Relaxed structures from a DFT study of an O vacancy near the interface of Al2O3 on Ge(001)

They can include metastable forms and reference structures, such as a clean host or a free molecule. Learned potentials proposed many of the starting structures, and made any amorphous part.

A reaction's end (Al52Ge96H5O89, charge +1), relaxed in r2SCAN:
242
Lattice="11.3521 0 0 0 11.3521 0 0.9681 0.4424 29.8057" pbc="T T T"
O 8.516 8.731 0.105
Ge 2.049 1.951 0.548
Ge 4.373 4.203 0.524
Ge 5.001 10.564 0.471
Ge 7.471 1.402 0.704
Ge 10.572 4.864 0.755
Ge 1.055 6.523 0.83
Ge 7.449 7.438 0.864
Ge 9.872 9.704 0.889
Ge 3.343 0.32 1.929
Ge 5.971 2.917 1.939
Ge 0.284 3.025 1.937
Ge 3.063 5.732 1.973
Ge 5.823 8.792 2.011
Ge 8.839 5.848 2.128
Ge 0.238 8.467 2.08
Ge 8.768 0.054 2.21
Ge 1.751 10.115 3.236
Ge 10.28 1.543 3.403
Ge 7.332 4.4 3.387
Ge 4.459 7.244 3.351
Ge 4.64 1.587 3.529
Ge 1.752 4.298 3.48
Ge 10.189 7.23 3.636
Ge 7.335 9.994 3.564
Ge 0.364 0.131 4.791
Ge 8.803 2.969 4.793
Ge 5.932 5.849 4.794
Ge 3.084 8.68 4.777
Ge 5.989 0.125 4.931
Ge 3.163 2.945 4.918
Ge 0.317 5.744 4.883
Ge 8.774 8.643 4.99
Ge 1.703 7.24 6.248
Ge 1.739 1.516 6.296
Ge 7.426 1.563 6.287
Ge 4.559 4.428 6.266
Ge 10.222 4.353 6.261
Ge 7.347 7.195 6.315
Ge 4.526 10.046 6.254
Ge 10.257 10.105 6.263
Ge 8.852 0.157 7.702
Ge 0.292 2.952 7.679
Ge 5.984 2.995 7.668
Ge 3.139 5.838 7.676
Ge 8.813 5.774 7.676
Ge 0.284 8.646 7.671
Ge 5.944 8.653 7.69
Ge 3.154 11.454 7.697
Ge 4.582 1.548 9.092
Ge 10.255 1.563 9.13
Ge 1.718 4.395 9.091
Ge 7.411 4.377 9.098
Ge 4.546 7.243 9.105
Ge 10.22 7.21 9.095
Ge 1.72 10.048 9.075
Ge 7.4 10.071 9.094
Ge 6.023 0.167 10.534
Ge 3.129 2.943 10.499
Ge 8.808 2.964 10.524
Ge 6.008 5.835 10.466
Ge 11.66 5.816 10.53
Ge 3.111 8.645 10.499
Ge 8.798 8.625 10.512
Ge 0.351 11.487 10.486
Ge 4.592 4.4 11.818
Ge 10.27 10.076 11.84
Ge 10.227 4.375 11.924
Ge 4.527 10.087 11.862
Ge 1.731 1.518 11.975
Ge 7.448 1.569 12.01
Ge 7.37 7.217 11.963
Ge 1.71 7.271 11.966
Ge 3.198 5.787 13.235
Ge 5.968 3.068 13.322
Ge 5.893 8.688 13.293
Ge 8.951 11.438 13.335
Ge 11.582 2.894 13.356
Ge 8.822 5.779 13.356
Ge 11.639 8.756 13.356
Ge 3.191 11.453 13.393
Ge 1.778 4.329 14.577
Ge 7.371 10.099 14.62
Ge 4.703 1.515 14.739
Ge 4.525 7.199 14.731
Ge 10.201 7.315 14.706
Ge 7.487 4.298 14.839
Ge 1.723 10.111 14.895
Ge 10.317 1.448 14.955
Ge 11.792 5.895 15.834
Ge 6.573 0.594 15.957
Ge 3.027 2.766 16
Ge 6.299 6.069 15.999
Ge 8.369 2.362 16.102
Ge 8.575 8.595 16.068
Ge 2.849 8.345 16.168
Ge 0.657 0.359 16.533
O 7.466 7.264 16.728
O 1.543 7.061 16.826
H 11.099 5.194 17.016
O 1.756 1.866 17.051
H 6.157 0.301 17.388
O 9.084 9.524 17.434
O 6.193 3.407 17.456
O 3.387 3.661 17.518
O 3.599 9.159 17.494
O 5.62 6 17.687
O 8.754 2.542 17.861
O 11.664 11.009 18.071
Al 4.95 4.364 18.16
O 6.479 9.214 18.253
Al 1.828 3.184 18.529
Al 1.01 6.78 18.588
Al 6.569 7.39 18.555
Al 4.781 9.229 18.733
Al 7.032 2.559 18.776
O 1.727 5.14 18.843
O 11.426 3.141 18.901
O 5.856 1.301 19.025
Al 8.303 9.37 19.027
O 1.259 8.353 19.179
O 10.761 6.24 19.329
Al 9.902 2.314 19.398
O 8.116 7.583 19.415
Al 11.675 9.79 19.375
O 5.048 7.729 19.616
O 4.433 4.692 19.782
O 10.033 9.197 19.887
O 8.245 1.822 20.032
Al 11.198 4.616 20.033
O 4.479 10.471 19.975
O 6.887 3.814 20.075
Al 6.011 11.424 20.149
O 2.493 2.996 20.186
O 7.654 10.638 20.173
Al 2.744 4.897 20.344
Al 9.78 7.437 20.346
O 10.387 0.758 20.482
O 9.744 3.759 20.598
O 1.362 10.674 20.683
Al 8.723 0.418 21.066
O 2.982 6.527 21.107
Al 3.083 10.465 21.106
Al 5.611 4.395 21.155
Al 8.169 3.27 21.273
O 1.069 4.927 21.291
Al 4.537 7.484 21.3
Al 11.663 0.419 21.65
O 5.629 6.088 21.679
O 11.177 7.354 21.739
O 8.778 6.929 21.821
O 6.052 0.717 21.873
Al 2.672 2.417 21.874
Al 1.405 6.567 21.949
O 3.499 8.966 21.999
O 3.351 0.641 22.055
O 4.476 3.356 22.081
H 6.871 1.187 22.195
O 6.259 8.412 22.19
O 0.933 1.899 22.308
Al 7.082 6.845 22.311
O 8.442 1.664 22.385
O 7.288 4.282 22.434
Al 4.769 0.616 23.125
Al 10.027 7.077 23.069
O 11.205 10.869 23.13
Al 6.789 9.606 23.358
O 2.514 3.241 23.518
O 1.732 6.632 23.611
O 5.145 10.359 23.728
Al 3.827 9.05 23.76
Al 9.595 10.215 23.829
Al 4.228 3.481 23.851
Al 0.839 2.655 24.041
O 7.375 6.418 24.011
Al 8.765 1.822 24.12
Al 7.088 4.558 24.161
O 10.359 5.761 24.231
O 9.959 8.453 24.17
O 4.767 1.844 24.349
O 10.219 2.838 24.302
O 4.425 7.607 24.427
O 7.32 2.715 24.602
O 5.265 4.767 24.556
O 2.59 10.029 24.628
Al 0.99 10.874 24.558
Al 12.1 5.886 24.739
O 8.978 11.57 24.892
O 1.267 1.2 25.047
O 7.025 8.991 25.037
O 12.122 4.184 25.185
Al 9.933 4.325 25.355
Al 4.864 6.327 25.478
Al 7.628 7.347 25.487
O 11.256 10.004 25.623
O 8.153 4.665 25.692
Al 10.706 8.249 25.959
Al 5.162 1.452 26.085
O 11.988 6.947 26.145
O 6.549 11.674 26.182
O 3.704 0.555 26.445
Al 7.298 3.197 26.369
Al 6.4 9.936 26.447
Al 3.202 10.121 26.394
O 6.306 6.781 26.545
O 9.049 7.61 26.458
O 2.736 3.08 26.645
O 3.713 5.856 26.733
Al 8.396 11.656 26.686
Al 2.104 1.415 26.753
O 5.646 2.952 26.85
O 8.464 2.092 26.985
Al 12.22 3.795 26.973
O 10.405 3.965 27.027
O 2.716 8.482 26.978
O 4.825 9.586 27.04
Al 2.1 6.809 27.284
O 1.698 10.955 27.256
O 7.933 9.961 27.389
Al 11.275 10.531 27.445
O 11.936 2.128 27.521
O 9.999 11.708 27.5
Al 3.41 4.327 27.634
O 10.718 8.872 27.693
Al 10.124 2.215 27.776
O 1.719 5.055 27.873
Al 8.993 8.646 28.001
Al 6.372 6.782 28.349
Al 3.836 8.584 28.47
O 6.257 5.152 28.947
O 7.978 7.447 28.936
H 5.5 10.517 28.934
O 2.626 1.342 29.017
O 2.518 7.286 28.986
Al 2.117 11.032 29.03
O 5.21 7.758 29.102
H 10.95 5.028 29.193
O 11.743 10.802 29.316
O 3.926 3.768 29.382
O 9.632 2.529 29.456
O 3.245 9.88 29.503
O 7.3 0.724 29.706

A reaction's end (Al52Ge96H5O89, charge +1), relaxed in r2SCAN:
242
Lattice="11.3521 0 0 0 11.3521 0 0.9681 0.4424 29.8057" pbc="T T T"
O 8.557 8.741 0.099
Ge 2.078 1.96 0.514
Ge 4.406 4.213 0.509
Ge 5.033 10.587 0.47
Ge 7.505 1.419 0.714
Ge 10.596 4.878 0.737
Ge 1.078 6.535 0.817
Ge 7.474 7.456 0.867
Ge 9.911 9.724 0.882
Ge 3.358 0.332 1.915
Ge 5.993 2.93 1.937
Ge 0.304 3.03 1.91
Ge 3.086 5.738 1.957
Ge 5.845 8.809 2.009
Ge 8.86 5.854 2.117
Ge 0.263 8.475 2.075
Ge 8.788 0.056 2.213
Ge 1.768 10.125 3.231
Ge 4.474 7.253 3.34
Ge 10.299 1.555 3.393
Ge 7.349 4.412 3.384
Ge 4.648 1.599 3.519
Ge 1.765 4.304 3.462
Ge 10.202 7.239 3.626
Ge 7.349 10.002 3.567
Ge 0.373 0.136 4.784
Ge 8.814 2.974 4.786
Ge 5.94 5.856 4.788
Ge 3.093 8.683 4.769
Ge 5.993 0.133 4.925
Ge 3.167 2.951 4.91
Ge 0.324 5.746 4.869
Ge 8.783 8.643 4.987
Ge 1.706 7.241 6.239
Ge 4.528 10.05 6.248
Ge 1.744 1.52 6.291
Ge 7.429 1.569 6.281
Ge 4.561 4.432 6.259
Ge 10.227 4.358 6.255
Ge 7.351 7.197 6.312
Ge 10.261 10.108 6.257
Ge 8.847 0.154 7.696
Ge 0.29 2.951 7.674
Ge 5.98 2.995 7.663
Ge 3.135 5.835 7.671
Ge 8.81 5.771 7.673
Ge 0.281 8.642 7.664
Ge 5.941 8.653 7.684
Ge 3.15 11.451 7.693
Ge 4.574 1.545 9.089
Ge 10.246 1.561 9.124
Ge 1.712 4.391 9.088
Ge 7.404 4.373 9.096
Ge 4.539 7.241 9.099
Ge 10.213 7.208 9.093
Ge 1.71 10.045 9.072
Ge 7.391 10.069 9.09
Ge 6.01 0.161 10.532
Ge 3.114 2.933 10.499
Ge 8.793 2.952 10.522
Ge 5.993 5.828 10.462
Ge 11.646 5.804 10.528
Ge 3.098 8.638 10.493
Ge 8.782 8.618 10.509
Ge 11.684 11.479 10.482
Ge 4.579 4.389 11.816
Ge 10.241 10.075 11.84
Ge 10.208 4.361 11.923
Ge 4.507 10.084 11.857
Ge 1.707 1.508 11.975
Ge 7.429 1.559 12.015
Ge 7.351 7.208 11.962
Ge 1.697 7.261 11.957
Ge 3.177 5.769 13.23
Ge 5.949 3.055 13.328
Ge 5.867 8.68 13.286
Ge 11.613 8.743 13.335
Ge 11.55 2.873 13.363
Ge 8.793 5.754 13.355
Ge 3.162 11.439 13.393
Ge 8.919 11.426 13.352
Ge 1.75 4.312 14.57
Ge 7.329 10.085 14.637
Ge 4.675 1.502 14.738
Ge 4.507 7.184 14.719
Ge 10.18 7.297 14.682
Ge 7.471 4.268 14.858
Ge 1.68 10.091 14.883
Ge 10.274 1.437 14.98
Ge 11.752 5.87 15.823
Ge 6.522 0.57 15.988
Ge 2.993 2.752 16
Ge 6.28 6.051 15.994
Ge 8.556 8.565 16.046
Ge 2.802 8.312 16.139
Ge 8.323 2.327 16.155
Ge 0.612 0.327 16.54
O 7.485 7.21 16.736
O 1.506 7.022 16.827
O 1.719 1.838 17.045
H 11.031 5.162 16.984
H 6.072 0.379 17.436
O 9.102 9.495 17.398
O 6.158 3.466 17.499
O 3.33 3.645 17.524
O 3.532 9.149 17.457
O 5.558 6.037 17.67
O 8.674 2.488 17.917
Al 4.873 4.401 18.139
O 6.434 9.202 18.141
O 11.652 10.992 18.09
Al 1.747 3.095 18.527
Al 6.558 7.422 18.505
Al 0.968 6.76 18.588
Al 4.751 9.251 18.652
Al 6.96 2.601 18.836
O 1.597 5.062 18.823
O 11.356 3.026 18.95
O 5.776 1.326 18.994
Al 8.365 9.396 19.004
O 1.262 8.329 19.178
O 10.718 6.234 19.324
Al 11.683 9.77 19.39
Al 9.797 2.231 19.503
O 8.058 7.633 19.454
O 5.028 7.773 19.593
O 4.324 4.763 19.753
O 10.047 9.155 19.863
O 4.433 10.48 19.885
Al 11.126 4.572 19.985
O 8.095 1.871 20.113
O 6.808 3.895 20.139
O 7.625 10.593 20.115
Al 5.981 11.426 20.102
O 2.467 2.957 20.182
Al 2.614 4.826 20.312
Al 9.769 7.421 20.351
O 10.187 0.723 20.585
O 9.656 3.789 20.562
O 1.342 10.696 20.697
O 2.815 6.502 20.989
Al 5.482 4.493 21.105
Al 4.309 7.414 21.146
Al 3.094 10.499 21.072
Al 8.337 0.515 21.298
Al 8.116 3.342 21.34
O 0.974 4.869 21.284
H 7.073 8.782 21.355
Al 11.556 0.428 21.64
O 5.526 6.203 21.69
O 6.303 0.557 21.778
O 8.812 6.851 21.816
O 11.164 7.38 21.756
Al 2.666 2.361 21.878
Al 1.315 6.502 21.942
O 3.582 8.959 21.944
O 3.466 0.658 22.008
O 4.491 3.394 22.062
O 6.704 8.463 22.196
O 0.936 1.865 22.319
Al 7.142 6.587 22.334
O 8.563 1.905 22.451
O 7.348 4.561 22.469
Al 5.013 0.667 22.961
Al 10.022 7.091 23.089
O 11.245 10.872 23.148
Al 6.993 9.798 23.416
O 2.54 3.22 23.503
O 1.773 6.575 23.572
Al 3.932 9.113 23.715
O 5.255 10.387 23.663
Al 4.257 3.482 23.833
Al 9.73 10.279 23.992
Al 0.858 2.673 24.056
O 7.371 6.477 24.081
Al 8.806 1.912 24.159
Al 7.114 4.61 24.239
O 9.964 8.462 24.194
O 4.862 1.847 24.266
O 10.385 5.792 24.268
O 10.272 2.891 24.398
O 4.513 7.661 24.38
O 5.277 4.797 24.547
Al 1.06 10.9 24.537
O 7.354 2.807 24.649
O 2.646 10.032 24.598
Al 12.139 5.902 24.746
O 9.016 11.665 24.952
O 1.301 1.216 25.054
O 7.087 9.075 25.064
O 0.839 4.215 25.201
Al 9.956 4.379 25.417
Al 4.904 6.379 25.452
Al 7.652 7.429 25.519
O 11.227 10.065 25.573
O 8.178 4.727 25.774
Al 5.186 1.485 26.023
Al 10.73 8.262 25.968
O 12.037 6.985 26.139
O 6.584 11.732 26.2
O 3.738 0.573 26.4
Al 7.306 3.256 26.431
Al 3.254 10.136 26.369
O 9.078 7.648 26.491
Al 6.442 9.996 26.479
O 2.783 3.091 26.623
O 6.321 6.85 26.554
Al 2.146 1.432 26.747
O 3.76 5.881 26.703
Al 8.417 11.73 26.731
O 5.625 2.998 26.829
Al 0.933 3.819 26.979
O 2.78 8.493 26.955
O 8.474 2.162 27.06
O 10.467 4.019 27.074
O 4.868 9.626 27.054
O 1.728 10.959 27.229
Al 2.158 6.82 27.276
O 7.972 10.019 27.421
Al 11.297 10.59 27.433
O 10.028 0.416 27.522
O 11.979 2.154 27.522
Al 3.503 4.328 27.592
O 10.757 8.929 27.676
Al 10.169 2.271 27.807
O 1.802 5.069 27.872
Al 9.031 8.694 28.025
Al 6.393 6.816 28.353
Al 3.866 8.611 28.47
O 6.277 5.172 28.922
O 7.996 7.484 28.939
H 5.532 10.54 28.933
O 2.676 1.351 28.972
O 2.528 7.331 28.976
Al 2.148 11.047 29.01
O 5.225 7.775 29.12
H 10.981 5.061 29.167
O 11.776 10.838 29.31
O 3.977 3.767 29.363
O 9.688 2.559 29.496
O 3.274 9.904 29.502
O 7.332 0.751 29.701

A reaction's end (Al52Ge96H5O89, charge +1), relaxed in r2SCAN:
242
Lattice="11.3521 0 0 0 11.3521 0 0.9681 0.4424 29.8057" pbc="T T T"
O 8.483 8.791 0.093
Ge 5.032 10.589 0.445
Ge 2.068 1.952 0.514
Ge 4.397 4.229 0.469
Ge 7.489 1.421 0.707
Ge 10.592 4.87 0.729
Ge 1.066 6.528 0.827
Ge 7.456 7.452 0.82
Ge 9.858 9.726 0.889
Ge 3.357 0.331 1.904
Ge 5.974 2.94 1.911
Ge 0.296 3.025 1.906
Ge 3.077 5.733 1.952
Ge 5.827 8.796 1.979
Ge 8.848 5.859 2.088
Ge 0.239 8.478 2.058
Ge 8.758 0.06 2.224
Ge 1.757 10.123 3.214
Ge 4.461 7.252 3.329
Ge 10.285 1.556 3.387
Ge 7.343 4.414 3.361
Ge 4.639 1.607 3.507
Ge 1.757 4.298 3.458
Ge 10.187 7.239 3.612
Ge 7.322 9.992 3.557
Ge 0.366 0.136 4.772
Ge 8.806 2.98 4.776
Ge 5.935 5.856 4.773
Ge 3.082 8.683 4.758
Ge 5.978 0.134 4.916
Ge 3.159 2.95 4.906
Ge 0.315 5.748 4.858
Ge 8.77 8.642 4.976
Ge 4.558 4.433 6.248
Ge 10.222 4.36 6.248
Ge 1.699 7.242 6.231
Ge 4.517 10.051 6.241
Ge 10.256 10.107 6.244
Ge 1.736 1.518 6.284
Ge 7.424 1.569 6.269
Ge 7.345 7.195 6.303
Ge 8.847 0.156 7.685
Ge 0.287 2.952 7.666
Ge 5.977 2.997 7.654
Ge 3.134 5.837 7.66
Ge 8.808 5.775 7.667
Ge 0.278 8.645 7.656
Ge 5.938 8.653 7.676
Ge 3.142 11.452 7.689
Ge 4.572 1.545 9.079
Ge 10.246 1.562 9.118
Ge 1.713 4.392 9.079
Ge 7.402 4.377 9.089
Ge 4.538 7.241 9.093
Ge 10.213 7.212 9.088
Ge 1.704 10.047 9.072
Ge 7.395 10.068 9.08
Ge 6.015 0.162 10.519
Ge 3.116 2.935 10.492
Ge 8.794 2.958 10.513
Ge 5.998 5.833 10.462
Ge 11.65 5.809 10.518
Ge 3.101 8.641 10.486
Ge 8.789 8.624 10.509
Ge 11.681 11.482 10.487
Ge 4.587 4.383 11.812
Ge 4.522 10.08 11.848
Ge 10.213 4.366 11.911
Ge 1.701 7.264 11.95
Ge 10.243 10.079 11.855
Ge 1.714 1.512 11.974
Ge 7.438 1.557 12.001
Ge 7.358 7.216 11.964
Ge 3.186 5.773 13.217
Ge 5.963 3.045 13.32
Ge 8.813 5.767 13.35
Ge 5.885 8.695 13.296
Ge 11.631 8.747 13.343
Ge 11.547 2.878 13.355
Ge 3.184 11.439 13.38
Ge 8.915 11.437 13.363
Ge 1.746 4.329 14.549
Ge 4.684 1.503 14.742
Ge 4.509 7.192 14.707
Ge 10.185 7.314 14.692
Ge 7.324 10.116 14.67
Ge 7.485 4.273 14.837
Ge 1.712 10.105 14.879
Ge 10.263 1.461 14.982
Ge 11.771 5.891 15.818
Ge 6.522 0.61 16.044
Ge 2.986 2.756 15.956
Ge 6.294 6.063 15.958
Ge 8.564 8.592 16.061
Ge 8.322 2.361 16.196
Ge 2.846 8.336 16.15
Ge 0.632 0.349 16.504
O 7.466 7.24 16.705
O 1.532 7.055 16.802
O 1.746 1.846 17.025
H 11.087 5.178 16.997
O 9.101 9.51 17.421
H 6.09 0.288 17.469
O 3.379 3.64 17.473
O 3.64 9.11 17.472
O 6.173 3.21 17.598
O 5.669 5.906 17.656
O 8.743 2.494 17.931
O 11.682 10.962 18.027
Al 4.952 4.292 18.112
O 6.51 9.168 18.258
Al 1.837 3.152 18.514
Al 6.612 7.343 18.536
Al 1.027 6.77 18.564
Al 4.81 9.161 18.727
O 1.737 5.126 18.818
O 11.444 3.118 18.891
Al 7.004 2.456 18.981
Al 8.347 9.357 19.03
O 1.318 8.326 19.182
O 10.782 6.221 19.282
Al 11.727 9.77 19.346
Al 9.915 2.294 19.439
O 8.161 7.55 19.383
O 5.821 1.283 19.486
O 5.084 7.643 19.596
O 4.416 4.669 19.717
O 10.096 9.154 19.854
Al 11.223 4.605 20.004
O 4.504 10.348 19.991
O 8.292 1.809 20.118
O 2.516 2.987 20.176
O 6.935 3.807 20.204
O 7.748 10.599 20.197
Al 2.735 4.886 20.314
Al 9.807 7.408 20.306
Al 6.061 11.231 20.386
O 10.429 0.773 20.488
O 9.787 3.77 20.596
O 1.421 10.707 20.601
Al 5.537 4.371 21.057
O 3.033 6.481 21.126
Al 3.109 10.437 21.091
Al 8.756 0.418 21.199
O 1.093 4.926 21.273
Al 4.589 7.451 21.311
Al 8.251 3.292 21.379
Al 11.757 0.472 21.584
O 5.651 6.003 21.679
O 11.195 7.297 21.684
O 8.795 6.988 21.807
Al 2.737 2.406 21.865
Al 1.44 6.563 21.927
O 3.41 0.636 22.027
O 3.432 8.929 22.009
O 4.555 3.3 22.058
O 6.187 8.322 22.146
O 6.153 11.243 22.219
O 0.983 1.936 22.316
Al 7.119 6.745 22.298
O 8.546 1.753 22.447
O 7.643 4.477 22.556
Al 10.068 6.978 23.027
O 11.438 10.805 23.029
Al 4.756 0.501 23.187
Al 6.294 9.662 23.237
Al 9.863 9.953 23.167
O 2.592 3.262 23.501
O 1.697 6.733 23.605
Al 4.316 3.476 23.817
Al 3.522 8.91 23.8
Al 0.905 2.704 24.048
O 7.359 6.538 24.042
O 10.127 8.419 24.041
O 4.773 10.262 23.987
Al 8.719 1.978 24.146
Al 7.16 4.658 24.216
O 4.799 1.823 24.332
O 10.376 5.741 24.254
O 10.215 2.88 24.424
O 4.379 7.553 24.361
O 5.318 4.794 24.53
Al 0.927 10.907 24.599
H 8.199 11.099 24.637
O 7.273 2.826 24.689
O 2.381 9.911 24.711
Al 12.116 5.93 24.759
O 7.012 9.258 24.874
O 1.253 1.228 25.045
O 8.759 0.414 25.062
O 0.855 4.222 25.18
Al 9.913 4.379 25.422
Al 4.897 6.347 25.445
Al 7.582 7.592 25.404
O 11.14 10.114 25.648
O 8.146 4.749 25.786
Al 10.722 8.344 25.93
Al 5.045 1.538 26.105
O 11.991 6.989 26.165
O 6.449 0.461 26.33
O 9.021 7.797 26.347
O 3.646 0.541 26.404
Al 7.209 3.318 26.449
Al 3.166 10.104 26.384
Al 6.325 10.052 26.412
O 6.305 6.968 26.493
O 2.756 3.035 26.613
O 3.794 5.835 26.711
Al 2.067 1.402 26.759
Al 8.246 0.457 26.935
O 5.48 3.104 26.859
Al 0.936 3.809 26.967
O 2.757 8.444 26.97
O 10.458 4.034 27.065
O 4.801 9.624 27.058
O 8.352 2.247 27.18
Al 2.15 6.771 27.294
O 1.652 10.95 27.26
O 7.846 10.027 27.388
O 11.923 2.15 27.519
Al 3.6 4.239 27.536
Al 11.199 10.614 27.455
O 9.919 0.459 27.565
O 10.692 8.932 27.698
Al 10.118 2.319 27.829
O 1.833 5.028 27.853
Al 8.961 8.725 27.956
Al 6.371 6.852 28.301
Al 3.84 8.602 28.477
O 6.235 5.195 28.852
O 7.993 7.483 28.878
H 5.486 10.557 28.918
O 2.632 1.341 28.983
O 2.536 7.293 28.989
Al 2.087 11.039 29.025
H 11.002 5.069 29.147
O 5.227 7.8 29.118
O 11.708 10.869 29.326
O 3.991 3.729 29.358
O 9.694 2.592 29.534
O 3.216 9.89 29.503
O 7.346 0.74 29.641
